HSE06 with spin-orbit coupling run on TlLaTe2 [Fm-3m] finished: offset of the lowest direct bandgap above the fundamental bandgap (HSE06 hybrid functional with spin–orbit interaction) = 0.27 eV, HSE06 energy gap without minus with spin-orbit interaction = 0.14 eV
DFT-r2SCAN run on Al4Co8Fe3Zr [I4/mmm, #139] finished: volumetric mass density = 7.28 g cm⁻³, decomposition energy ΔE_d (compound minus competing phases) = 47 meV/atom, cohesive energy = 4.86 eV per atom, total density of states (TDOS) at E_F = 0.22 per eV per atom
r2SCAN+rVV10 run on Cd3Hg4Ag2Pd4S4 [P-4m2, #115] finished: magnetization M = 0.00 μB/atom
r2SCAN+U run on RhFeCa3O6 [R-3c, #167] finished: E(trial's own order) − E(lowest order found, collinear or not) = 0.0 meV per magnetic atom, stabilisation energy of non-collinear magnetic order at fixed crystal structure = 0.0 meV per magnetic atom, E(lowest collinear) − E(noncollinear) = 0.0 meV per magnetic atom, energy gain of noncoplanar order over the lowest coplanar or collinear state = 0.0 meV per magnetic atom, ΔE = E(FM) − E(lowest order, noncollinear included) = 2 meV per magnetic atom, magnetisation with non-collinear order allowed = 0.00 T
DFT-r2SCAN run on InPd3Si4 [R-3m, #166] finished: formation energy = -0.18 eV per atom
r2SCAN+rVV10 run on Ga3Te2 [P-3m1, #164] finished: cell volume per atom = 28.5 Å³ per atom
DFT-PBEsol run on ScFe [I4/mcm], (112) surface finished: surface energy = 1.62 J m-2
r2SCAN+rVV10 run on BiPtSrCs3 [Pmn21, #31] finished: shear elastic modulus = 8.6 GPa, E = 22.3 GPa